Simulation summary

formula & symmetry & system & theory & work function [eV] \\
\hline
AgCu2O4 & P21/c & (110) surface & r2SCAN meta-GGA & 5.94 \\
CoGa4 & R-3m & (11-23) surface, no spin & r2SCAN meta-GGA & 4.39 \\
B3 Ni4 & Pnma & (311) surface plane, no spin & GGA-PBEsol & 5.09 \\
C6 Sb2 Sn2 Zr9 & P2/m & (001) surface plane & r2SCAN meta-GGA & 5.20 \\
Al1 Be1 Co2 & Fm$\bar{3}$m & (311) surface plane, no spin & r2SCAN meta-GGA & 4.32 \\
Sb4 Ti1 V1 & P2/m & (10$\bar{1}$) surface plane & r2SCAN meta-GGA & 4.71 \\
Al2 Mn2 Si1 & P4/nmm & (112) surface plane & r2SCAN meta-GGA & 4.51 \\
C5 O4 Zr8 & C2/m & (311) surface plane & r2SCAN meta-GGA & 2.67 \\
Be2 Cu2 Ni1 & I4/mmm & (001) surface plane, no spin & r2SCAN meta-GGA & 4.86 \\
B1 Co1 Fe1 & P4/mbm & (111) surface plane & r2SCAN meta-GGA & 4.41 \\
Au2 Ba3 Ca3 Si1 & P$\bar{6}$2m & (10$\bar{1}$0) surface plane & r2SCAN meta-GGA & 2.51 \\
AgTi3S6 & P-31m & (11-22) surface & r2SCAN meta-GGA & 5.56 \\
CaRhGe3 & Pm-3n & (211) surface & GGA-PBEsol & 3.95 \\
Ga1 Mn1 Pd1 Rh1 & I$\bar{4}$m2 & (100) surface plane & r2SCAN meta-GGA & 4.39 \\
Al1 Pt5 Ta1 & P4/mmm & (112) surface plane & r2SCAN meta-GGA & 5.28 \\
Hf2 N4 Y1 Zr1 & P6$_{3}$/mmc & (10$\bar{1}$2) surface plane & r2SCAN meta-GGA & 2.96 \\